Relaxed structures from a DFT study of Ge on In's site at the In core of the 30° Shockley partial in InP (F-43m)

They can include metastable forms and reference structures, such as a clean host or a free molecule. Learned potentials proposed many of the starting structures, and made any amorphous part.

The defect in the dipole's cell (GeIn287P288, charge +2, net moment 1 μB), relaxed in r2SCAN:
576
Lattice="22.3452 -20.4671 0.9988 21.172 20.4671 -0.9253 0 0 16.707" pbc="T T T"
P 13.007 9.788 -0.407
In 27.539 7.23 -0.253
P 27.513 9.78 -0.256
In 15.433 10.632 -0.281
In 29.91 10.64 -0.342
P 15.466 13.2 -0.259
P 17.895 6.389 -0.23
P 25.14 6.376 -0.196
In 20.313 7.227 -0.194
P 20.285 9.783 -0.21
In 22.698 10.628 -0.204
P 22.7 13.185 -0.166
In 17.893 14.041 -0.179
In 25.106 14.035 -0.2
In 25.207 3.824 -0.135
P 17.962 16.603 -0.09
P 25.13 16.59 -0.116
In 20.389 17.469 -0.064
In 15.863 0.442 0.034
In 22.945 0.414 0.026
P 13.525 -0.481 0.14
In 28.001 -2.984 0.241
In 13.552 -3.035 0.293
P 30.525 -7.231 0.392
P 32.949 -3.749 0.371
In 11.179 -6.567 0.484
In 32.942 -6.342 0.487
P 11.229 -4.053 0.494
P 8.741 -7.288 0.62
In 6.348 -3.01 0.737
In 35.356 -2.917 0.86
P 6.39 -0.447 0.872
In 4.056 0.467 0.992
P 42.929 -0.436 1.088
In 40.537 0.432 1.147
P 4.407 3.001 1.245
P 35.446 -0.322 1.338
In 6.86 3.831 1.305
P 6.922 6.388 1.421
In 35.919 3.862 1.535
P 9.975 -0.639 1.631
P 35.951 6.408 1.561
In 9.36 7.201 1.616
P 11.893 2.92 1.717
P 33.512 2.968 1.726
In 31.144 7.282 1.7
P 31.137 9.823 1.728
In 11.796 10.664 1.663
In 14.303 3.824 1.843
P 14.245 6.383 1.762
P 28.759 6.396 1.828
In 16.668 7.23 1.848
P 16.653 9.79 1.818
In 26.31 10.63 1.84
In 28.802 3.846 1.893
P 21.524 6.377 1.903
In 23.932 7.226 1.894
P 23.904 9.78 1.882
In 19.074 10.633 1.876
P 19.092 13.193 1.913
P 26.306 13.183 1.875
In 21.508 14.044 1.931
P 31.463 -0.345 2.004
P 19.184 2.976 1.953
P 26.42 2.97 1.957
In 21.594 3.823 1.969
P 21.564 16.603 2.022
In 23.977 17.469 1.997
P 24.187 -0.443 2.112
In 12.245 0.409 2.142
In 19.354 0.427 2.136
In 26.579 0.42 2.075
In 21.94 -16.614 2.245
P 16.953 -0.426 2.185
P 19.525 -17.48 2.292
P 22.008 -14.057 2.333
In 24.427 -13.204 2.34
In 21.996 -6.394 2.34
P 21.933 -3.838 2.264
In 17.106 -2.979 2.299
In 24.344 -2.995 2.272
In 17.192 -13.204 2.398
P 17.196 -10.651 2.426
P 24.453 -10.643 2.371
In 19.608 -9.797 2.375
In 26.875 -9.796 2.417
P 19.584 -7.242 2.357
P 26.876 -7.23 2.386
In 14.756 -6.403 2.447
P 14.712 -3.847 2.408
P 29.271 -3.795 2.361
In 31.694 -2.92 2.417
Ge 33.538 0.7 2.41
In 29.298 -6.373 2.461
In 9.964 -3.104 2.477
P 31.728 -10.687 2.561
In 12.377 -9.816 2.565
P 12.36 -7.27 2.608
P 34.166 -7.221 2.597
In 7.536 -6.44 2.717
In 36.597 -6.395 2.812
P 7.561 -3.889 2.776
In 7.822 0.427 2.802
P 36.653 -3.821 2.895
In 39.11 -3.01 3.004
P 2.958 -0.438 3.095
P 39.338 -0.456 3.217
In 0.57 0.437 3.15
In 36.971 0.408 3.335
P 8.134 2.927 3.377
P 37.112 2.973 3.579
In 10.593 3.722 3.744
P 10.585 6.307 3.727
In 34.778 7.277 3.664
In 32.352 3.976 3.8
P 32.355 6.494 3.783
In 13.001 7.209 3.832
P 13.006 9.786 3.77
In 29.929 10.651 3.831
P 17.887 6.377 3.948
In 27.55 7.244 3.921
P 27.526 9.795 3.919
In 15.43 10.638 3.895
P 15.453 13.208 3.915
P 15.527 2.97 3.968
P 30.016 2.985 3.969
In 17.952 3.819 4.025
In 25.212 3.827 4.041
P 25.152 6.381 3.98
In 20.305 7.224 3.985
P 20.286 9.783 3.966
In 22.699 10.635 3.973
P 22.714 13.194 4.01
In 17.882 14.04 4.003
In 25.124 14.053 3.977
In 30.136 0.424 4.103
P 22.817 2.97 4.065
P 17.941 16.601 4.101
P 25.188 16.614 4.058
In 20.366 17.463 4.119
P 27.769 -0.45 4.187
P 20.596 -0.435 4.21
In 15.664 0.425 4.235
In 22.989 0.421 4.195
P 23.126 -17.474 4.331
In 25.551 -16.612 4.338
In 20.725 -2.987 4.347
In 18.339 -16.612 4.392
P 25.628 -14.055 4.432
In 20.805 -13.2 4.427
P 23.215 -7.239 4.435
In 18.382 -6.392 4.448
P 18.324 -3.839 4.38
P 25.576 -3.842 4.378
In 27.991 -2.997 4.423
P 13.224 -0.436 4.368
P 18.392 -14.057 4.472
In 28.054 -13.211 4.499
P 20.816 -10.644 4.461
P 28.092 -10.646 4.516
In 16.006 -9.796 4.524
In 23.233 -9.797 4.455
P 15.979 -7.247 4.517
In 25.634 -6.401 4.462
P 33.003 -3.741 4.548
In 13.478 -2.986 4.474
P 13.604 -10.654 4.62
In 30.519 -9.802 4.627
P 30.535 -7.222 4.567
In 11.116 -6.359 4.67
In 32.954 -6.336 4.658
P 11.06 -3.769 4.688
P 8.737 -7.264 4.796
In 6.434 -3.001 4.905
In 35.463 -2.999 5.011
P 6.729 -0.441 4.995
In 4.284 0.427 5.132
In 33.616 0.661 5.192
P 42.865 -0.443 5.282
P 35.829 -0.481 5.445
In 40.481 0.433 5.355
P 4.442 2.981 5.409
In 6.883 3.813 5.462
P 6.932 6.377 5.582
In 35.97 3.925 5.673
P 35.984 6.46 5.74
P 33.579 3.108 5.84
In 9.364 7.201 5.784
In 11.794 10.664 5.838
P 11.841 2.885 5.924
P 14.23 6.359 5.943
In 31.146 7.283 5.898
P 31.137 9.824 5.909
In 14.273 3.793 6.032
In 28.799 3.848 6.043
P 28.759 6.397 6.004
In 16.656 7.218 6.023
P 16.647 9.781 5.991
In 26.308 10.625 6.015
P 19.19 2.977 6.126
P 26.419 2.969 6.135
In 21.599 3.824 6.143
P 21.526 6.378 6.077
In 23.934 7.225 6.067
P 23.902 9.779 6.058
In 19.07 10.626 6.052
P 19.093 13.187 6.085
P 26.299 13.177 6.057
In 21.509 14.043 6.103
P 31.488 -0.39 6.162
P 21.57 16.603 6.188
In 23.983 17.477 6.155
P 16.973 -0.435 6.281
P 24.184 -0.441 6.305
In 19.367 0.427 6.268
In 26.575 0.42 6.276
In 21.929 -16.612 6.426
P 21.935 -3.835 6.449
P 19.514 -17.48 6.471
P 22.001 -14.055 6.51
In 24.418 -13.198 6.518
P 24.448 -10.64 6.547
P 19.588 -7.231 6.542
In 22 -6.39 6.52
P 14.713 -3.856 6.533
P 29.267 -3.818 6.532
In 17.105 -2.987 6.454
In 24.346 -2.993 6.453
In 17.22 -13.175 6.574
P 17.209 -10.627 6.61
In 19.619 -9.785 6.556
In 26.871 -9.8 6.596
P 26.87 -7.236 6.562
In 14.762 -6.409 6.603
In 29.293 -6.387 6.637
In 31.687 -2.932 6.568
In 12.104 0.401 6.564
P 31.728 -10.688 6.733
In 12.378 -9.82 6.7
P 12.363 -7.276 6.697
P 34.163 -7.223 6.776
In 7.529 -6.454 6.904
In 9.927 -3.103 6.917
In 36.598 -6.416 7.009
P 7.528 -3.908 6.997
P 36.653 -3.85 7.117
In 39.093 -2.999 7.199
P 2.994 -0.428 7.187
In 7.676 0.443 7.23
In 0.599 0.437 7.272
P 39.293 -0.441 7.447
In 36.92 0.478 7.567
P 8.087 2.962 7.579
P 9.93 -0.629 7.741
P 37.102 3.021 7.753
In 34.77 7.299 7.839
In 10.559 3.74 7.941
In 32.363 3.898 7.947
P 10.573 6.32 7.905
P 13.006 9.786 7.946
P 32.37 6.444 7.962
In 12.995 7.211 8.009
In 29.912 10.638 8.008
P 15.556 2.976 8.142
P 30.006 3.004 8.135
P 17.893 6.392 8.125
In 27.543 7.229 8.099
P 20.283 9.785 8.145
P 27.515 9.78 8.096
In 15.434 10.625 8.075
P 15.466 13.191 8.099
In 30.214 0.469 8.225
P 22.81 2.967 8.243
In 17.967 3.839 8.197
In 25.208 3.823 8.218
P 25.143 6.375 8.157
In 20.312 7.229 8.161
In 22.697 10.63 8.15
P 22.698 13.186 8.189
In 17.892 14.038 8.177
In 25.105 14.036 8.155
P 25.127 16.591 8.239
P 17.963 16.599 8.271
In 20.39 17.468 8.294
P 20.547 -0.43 8.391
P 27.831 -0.438 8.356
In 15.863 0.442 8.388
In 22.95 0.415 8.373
P 23.136 -17.476 8.498
In 25.562 -16.616 8.498
In 20.707 -2.982 8.523
P 13.524 -0.48 8.493
In 18.344 -16.607 8.576
P 25.631 -14.059 8.598
In 20.81 -13.199 8.608
P 20.823 -10.642 8.639
In 23.238 -9.795 8.635
P 23.221 -7.238 8.612
In 18.369 -6.384 8.627
In 25.638 -6.397 8.638
P 18.301 -3.829 8.558
P 25.585 -3.837 8.554
In 13.552 -3.035 8.646
In 28.001 -2.99 8.59
P 18.399 -14.052 8.651
In 28.061 -13.227 8.667
P 28.091 -10.659 8.69
In 15.992 -9.785 8.703
P 15.96 -7.232 8.699
P 30.529 -7.234 8.745
P 32.973 -3.749 8.724
P 13.579 -10.62 8.799
In 30.517 -9.813 8.804
In 11.18 -6.566 8.837
In 32.947 -6.341 8.837
P 11.229 -4.052 8.847
P 8.742 -7.289 8.971
In 6.347 -3.011 9.093
In 35.415 -2.97 9.192
P 6.386 -0.447 9.227
In 4.051 0.465 9.348
P 42.946 -0.439 9.449
In 40.558 0.429 9.512
P 35.657 -0.421 9.616
P 4.403 3 9.599
In 6.858 3.829 9.659
P 6.919 6.386 9.774
In 35.962 3.922 9.866
P 35.979 6.458 9.91
P 9.974 -0.64 9.985
In 9.358 7.198 9.97
In 11.793 10.659 10.016
P 11.892 2.92 10.07
P 33.548 3.153 10.063
P 14.244 6.383 10.116
In 31.147 7.288 10.052
P 31.137 9.828 10.082
In 14.302 3.824 10.197
In 28.806 3.842 10.236
P 28.764 6.394 10.179
In 16.667 7.23 10.204
In 23.934 7.225 10.247
P 16.651 9.791 10.177
P 23.905 9.78 10.235
In 19.073 10.633 10.232
In 26.312 10.63 10.193
P 26.307 13.183 10.228
P 19.185 2.976 10.306
P 26.424 2.969 10.308
In 21.595 3.823 10.322
P 21.526 6.377 10.256
P 19.089 13.193 10.271
In 21.506 14.045 10.287
P 31.308 -0.453 10.391
In 26.579 0.418 10.422
P 21.561 16.604 10.382
In 23.975 17.468 10.354
P 16.956 -0.425 10.538
P 24.187 -0.443 10.461
In 12.244 0.408 10.496
In 19.358 0.428 10.488
In 33.545 0.674 10.484
P 19.529 -17.481 10.646
In 21.942 -16.616 10.601
P 21.934 -3.835 10.616
In 24.344 -2.994 10.623
P 22.008 -14.06 10.687
In 17.217 -13.177 10.749
In 24.426 -13.21 10.694
P 24.447 -10.651 10.725
In 19.618 -9.786 10.728
P 19.588 -7.233 10.71
P 26.859 -7.248 10.739
In 22 -6.39 10.692
P 29.24 -3.84 10.712
In 17.107 -2.978 10.652
P 17.208 -10.629 10.778
In 26.868 -9.811 10.77
In 14.757 -6.399 10.8
In 29.28 -6.406 10.813
P 14.713 -3.845 10.761
In 9.964 -3.105 10.83
In 31.661 -2.986 10.761
P 31.726 -10.691 10.914
In 12.378 -9.811 10.919
P 12.361 -7.265 10.962
P 34.163 -7.227 10.951
In 7.538 -6.444 11.071
P 7.562 -3.892 11.13
In 36.598 -6.416 11.177
In 7.821 0.427 11.156
P 36.657 -3.849 11.266
In 39.106 -3.018 11.365
P 2.956 -0.438 11.456
In 0.565 0.435 11.518
P 39.36 -0.464 11.588
In 37.001 0.414 11.678
P 8.134 2.927 11.731
P 37.113 2.979 11.919
In 34.781 7.284 12.015
In 10.592 3.722 12.098
P 10.584 6.307 12.081
P 32.352 6.52 12.149
P 13.005 9.786 12.125
In 32.339 4.006 12.153
In 13 7.209 12.187
In 29.933 10.645 12.19
P 15.527 2.97 12.322
P 30.014 2.985 12.319
P 17.887 6.376 12.303
P 25.155 6.379 12.332
In 20.306 7.223 12.338
In 27.553 7.244 12.272
P 20.287 9.781 12.32
P 27.527 9.795 12.272
In 15.428 10.639 12.257
In 22.7 10.634 12.326
P 15.45 13.209 12.286
In 25.125 14.052 12.33
P 22.817 2.969 12.418
In 17.952 3.818 12.379
In 25.213 3.825 12.392
P 22.716 13.193 12.363
In 17.88 14.04 12.362
P 25.19 16.613 12.411
In 22.993 0.42 12.549
In 30.088 0.424 12.47
P 17.934 16.602 12.467
In 20.361 17.463 12.479
P 27.731 -0.459 12.552
P 20.599 -0.435 12.564
In 15.665 0.425 12.588
P 23.123 -17.476 12.691
In 18.342 -16.613 12.747
In 25.549 -16.616 12.694
P 18.325 -3.837 12.734
P 25.565 -3.849 12.732
In 20.726 -2.987 12.701
P 13.225 -0.436 12.721
P 18.395 -14.057 12.825
P 25.625 -14.059 12.788
In 20.807 -13.202 12.782
P 20.816 -10.645 12.815
In 23.231 -9.8 12.81
P 23.21 -7.242 12.789
In 18.384 -6.39 12.803
In 25.628 -6.407 12.816
In 13.478 -2.987 12.829
In 27.98 -3.006 12.772
In 28.052 -13.216 12.854
P 28.088 -10.652 12.871
In 16.008 -9.791 12.878
P 15.98 -7.243 12.872
P 30.528 -7.234 12.921
P 32.982 -3.757 12.902
P 13.606 -10.648 12.975
In 30.515 -9.811 12.983
In 11.117 -6.36 13.025
In 32.947 -6.349 13.014
P 11.06 -3.77 13.041
P 8.739 -7.269 13.151
In 6.436 -3.002 13.259
P 6.731 -0.442 13.349
In 35.437 -3.008 13.357
In 4.286 0.426 13.488
In 33.543 0.66 13.648
P 42.849 -0.442 13.651
In 40.46 0.431 13.737
P 35.777 -0.471 13.765
P 4.443 2.98 13.765
In 6.883 3.813 13.816
P 6.932 6.377 13.938
In 35.968 3.918 14.016
P 35.98 6.454 14.091
In 9.364 7.201 14.139
P 33.566 3.12 14.194
In 11.795 10.665 14.194
P 11.841 2.885 14.278
P 14.23 6.359 14.297
In 31.149 7.276 14.273
P 16.649 9.78 14.347
P 31.138 9.819 14.274
In 14.274 3.793 14.385
In 28.792 3.853 14.39
P 21.527 6.376 14.43
P 28.758 6.401 14.359
In 16.657 7.216 14.378
In 23.934 7.223 14.418
P 23.903 9.777 14.41
In 19.072 10.625 14.406
In 26.309 10.624 14.368
P 19.095 13.186 14.44
P 26.3 13.176 14.41
P 31.426 -0.413 14.531
P 19.191 2.975 14.479
P 26.416 2.968 14.489
In 21.599 3.822 14.496
In 21.511 14.042 14.456
P 21.573 16.602 14.542
In 23.985 17.476 14.508
P 16.974 -0.436 14.635
In 19.368 0.426 14.622
In 26.568 0.418 14.647
P 24.178 -0.443 14.667
P 19.506 -17.482 14.833
In 21.924 -16.614 14.785
P 21.933 -3.837 14.804
In 17.105 -2.988 14.809
In 24.343 -2.995 14.809
P 21.997 -14.058 14.867
In 17.216 -13.179 14.925
In 24.415 -13.201 14.873
P 24.444 -10.644 14.902
In 19.617 -9.787 14.909
P 19.586 -7.234 14.896
P 26.863 -7.241 14.916
In 21.999 -6.392 14.875
P 14.713 -3.857 14.888
P 29.248 -3.828 14.885
In 31.665 -2.952 14.921
In 12.105 0.401 14.917
P 17.206 -10.63 14.964
In 26.867 -9.804 14.95
In 14.761 -6.411 14.959
In 29.285 -6.396 14.988
P 31.728 -10.688 15.09
In 12.378 -9.824 15.058
P 12.363 -7.278 15.053
P 34.16 -7.221 15.134
In 7.53 -6.455 15.257
P 7.53 -3.909 15.35
In 9.928 -3.103 15.27
In 36.586 -6.388 15.372
P 36.62 -3.811 15.491
P 2.994 -0.428 15.542
In 39.072 -2.994 15.557
In 0.6 0.436 15.628
In 7.679 0.444 15.583
P 39.21 -0.431 15.817
In 36.813 0.487 15.945
P 8.09 2.963 15.933
P 9.932 -0.63 16.094
P 37.076 3.02 16.114
In 34.766 7.282 16.196
In 10.561 3.741 16.294
In 32.356 3.85 16.322
P 10.575 6.321 16.26
P 32.374 6.404 16.334
In 12.997 7.212 16.363
P 15.557 2.975 16.495
P 29.985 3.011 16.488
In 30.219 0.484 16.599
P 22.809 2.966 16.598
In 17.968 3.837 16.55
P 20.543 -0.433 16.747
P 27.84 -0.433 16.725
P 23.137 -17.476 16.854
In 18.329 -16.612 16.934
In 25.563 -16.615 16.852
P 18.299 -3.833 16.913
P 25.586 -3.836 16.91
In 20.705 -2.985 16.878
P 18.387 -14.058 17.006
P 25.631 -14.058 16.952
In 20.801 -13.202 16.963
In 28.061 -13.225 17.021
P 28.091 -10.657 17.045
P 20.819 -10.646 16.993
In 23.235 -9.796 16.99
P 23.221 -7.238 16.967
In 18.366 -6.389 16.982
In 25.638 -6.396 16.994
In 15.988 -9.794 17.058
P 15.958 -7.24 17.054
P 13.577 -10.635 17.154
In 30.516 -9.81 17.16
